First-principles data

Formula & Space group & System & Method & Result \\
\hline
calcium cobalt oxide (Ca2Co2O5) & Pbam & - & DFT (LDA) & density of electronic states g(E) within roughly 0.4 eV on either side of the Fermi level 0.676 states/eV per atom; spin polarization P close to the Fermi level -63.76 %; maximum site-projected spin moment 1.681 Bohr magnetons \\
tin zirconium niobium sulfide (SnZrNb2S8) & P3m1 & - & r2SCAN+D3(BJ)+SOC & density of electronic states g(E) within roughly 0.4 eV on either side of the Fermi level 0.332 states/eV per atom \\
tantalum tungsten molybdenum selenide (Ta2WMoSe8) & Imm2 & - & rev-vdW-DF2 & density of electronic states g(E) within roughly 0.4 eV on either side of the Fermi level 0.394 states/eV per atom \\
titanium niobium vanadium oxide (Ti2NbVO8) & Pmmm & under biaxial strain of +2% in the (100) plane & DFT (LDA) & density of electronic states g(E) within roughly 0.4 eV on either side of the Fermi level 0.430 states/eV per atom; spin polarization P close to the Fermi level 50.55 %; maximum site-projected spin moment 0.953 Bohr magnetons \\
Ni3Sb2PBr & C2 & uniaxially strained by +2.25% along [100], zero transverse strain & DFT (LDA) & density of electronic states g(E) within roughly 0.4 eV on either side of the Fermi level 0.527 states/eV per atom \\
Nb2WTaO8 & Pmmm & on the lattice of Nb2WVO8 & DFT-PBE & density of electronic states g(E) within roughly 0.4 eV on either side of the Fermi level 0.489 states/eV per atom \\
Ag3In intermetallic & Cm & - & DFT-PBEsol & density of electronic states g(E) within roughly 0.4 eV on either side of the Fermi level 0.286 states/eV per atom \\
PtNiSi2 & P21 & +3% biaxial strain in the (001) plane & DFT-PBE & density of electronic states g(E) within roughly 0.4 eV on either side of the Fermi level 0.323 states/eV per atom; mean in-plane stress (negative in compression) 4.019 GPa \\
WVS2Se2 & P3m1 & - & DFT (LDA) & density of electronic states g(E) within roughly 0.4 eV on either side of the Fermi level 0.401 states/eV per atom; spin polarization P close to the Fermi level -8.54 %; maximum site-projected spin moment 0.490 Bohr magnetons \\
Mo2SeTe3 & Pm & under biaxial strain of +2% in the (001) plane & r2SCAN+D3(BJ) & density of electronic states g(E) within roughly 0.4 eV on either side of the Fermi level 0.343 states/eV per atom; strain energy per atom 8.693 meV atom⁻¹; mean in-plane stress (negative in compression) 2.951 GPa \\
Cu2AsCl & P-6m2 & - & PBE+D3 & density of electronic states g(E) within roughly 0.4 eV on either side of the Fermi level 0.278 states/eV per atom \\
titanium niobium nitride (Ti2NbN3) & Immm & - & rev-vdW-DF2 & density of electronic states g(E) within roughly 0.4 eV on either side of the Fermi level 0.430 states/eV per atom; energy relative to the Pmmm ordering -9.220 meV atom⁻¹ \\
PbSi3C2Ge2 & P3m1 & - & DFT-PBE & density of electronic states g(E) within roughly 0.4 eV on either side of the Fermi level 0.245 states/eV per atom \\
LiCuMn4S8 & F-43m & - & DFT-PBEsol & density of electronic states g(E) within roughly 0.4 eV on either side of the Fermi level 0.443 states/eV per atom; spin polarization P close to the Fermi level -73.33 %; maximum site-projected spin moment 2.301 Bohr magnetons \\
Pb4TiRuTa2O12 & I4/mmm & - & DFT-PBEsol & density of electronic states g(E) within roughly 0.4 eV on either side of the Fermi level 0.092 states/eV per atom \\
Ti2NbMoAl12 intermetallic & Pmmm & under biaxial strain of -0.5% in the (100) plane & DFT-PBEsol & density of electronic states g(E) within roughly 0.4 eV on either side of the Fermi level 0.304 states/eV per atom; strain energy per atom 0.698 meV atom⁻¹; mean in-plane stress (negative in compression) -1.281 GPa \\